[rev-vdW-DF2] Ba2TiNbS6 in P-3m1, #164 (remark: doubtful: it includes the strain energy of another functional's geometry): E_mix (ref. BaTiS3 and BaNbS3, both P63/mmc) = -20.69 meV/atom